First-principles data

| Formula | Symmetry | Case | Method | Result |
|---|---|---|---|---|
| NiPt3 | R-3m | (0001) surface, slab: large | r2SCAN | r2SCAN-calculated adsorption energy E_ads for H2O -0.34 eV |
| orthorhombic MoOsB4 (1 1 0) surface | Pmm2 | - | r2SCAN | r2SCAN-calculated adsorption energy E_ads for H2O -0.75 eV |
| orthorhombic Cu6PtO8 (0 1 1) surface | Immm | slab: large | r2SCAN | r2SCAN-calculated adsorption energy E_ads for H2O -1.38 eV; r2SCAN-calculated adsorption energy E_ads for NH3 -2.03 eV; E_ads(H2O) − E_ads(NH3) (r2SCAN) 0.66 eV |
| Cu7O4 | R-3m | (10-11) surface, slab: large | r2SCAN | r2SCAN-calculated adsorption energy E_ads for H2O -0.67 eV |
| fluorite-type cobalt disilicide (1 1 1) surface | - | slab: large | r2SCAN | r2SCAN-calculated adsorption energy E_ads for H2O -0.30 eV |
| orthorhombic MnCo3B2 (1 0 0) surface | Fmm2 | slab: large | r2SCAN | r2SCAN-calculated adsorption energy E_ads for H2O -0.77 eV; r2SCAN-calculated adsorption energy E_ads for NH3 -1.07 eV; E_ads(H2O) − E_ads(NH3) (r2SCAN) 0.30 eV |
| trigonal CoPt2 (0001) surface | P-3m1 | slab: large | r2SCAN | r2SCAN-calculated adsorption energy E_ads for H2O -0.32 eV |
| cubic Rh2AgSn (1 1 0) surface | Fm-3m | slab: large | r2SCAN | r2SCAN-calculated adsorption energy E_ads for H2O -0.40 eV; r2SCAN-calculated adsorption energy E_ads for NH3 -0.85 eV; E_ads(H2O) − E_ads(NH3) (r2SCAN) 0.45 eV |
| Pd2CuB | Cmcm | (130) surface, slab: large | r2SCAN | r2SCAN-calculated adsorption energy E_ads for H2O -0.49 eV; r2SCAN-calculated adsorption energy E_ads for NH3 -1.09 eV; E_ads(H2O) − E_ads(NH3) (r2SCAN) 0.59 eV |
| rhombohedral Ni7Pt25 (0001) surface | R-3m | slab: large | r2SCAN | r2SCAN-calculated adsorption energy E_ads for H2O -0.33 eV |
| cubic Ni8Zn3Si13 (1 1 1) surface | F-43m | slab: large | r2SCAN | r2SCAN-calculated adsorption energy E_ads for H2O -0.64 eV; r2SCAN-calculated adsorption energy E_ads for NH3 -0.98 eV; E_ads(H2O) − E_ads(NH3) (r2SCAN) 0.34 eV |
| tetragonal Cu3Al (1 1 2) surface | I4/mmm | slab: large | r2SCAN | r2SCAN-calculated adsorption energy E_ads for H2O -0.41 eV |
| CoIr2 | P-3m1 | (01-12) surface, slab: large | r2SCAN | r2SCAN-calculated adsorption energy E_ads for H2O -0.46 eV; r2SCAN-calculated adsorption energy E_ads for NH3 -1.07 eV; E_ads(H2O) − E_ads(NH3) (r2SCAN) 0.61 eV |
| Ti12Pt2Au4C9 | C2/m | (001) surface | r2SCAN | r2SCAN-calculated adsorption energy E_ads for H2O -0.26 eV |
| trigonal NaSc2Ti4Nb4N11 (0001) surface | P-3m1 | slab: large | r2SCAN | r2SCAN-calculated adsorption energy E_ads for H2O -1.11 eV |
| hexagonal Ir2CuB (0001) surface | P63/mmc | slab: large | r2SCAN | r2SCAN-calculated adsorption energy E_ads for H2O -0.58 eV; r2SCAN-calculated adsorption energy E_ads for NH3 -1.23 eV |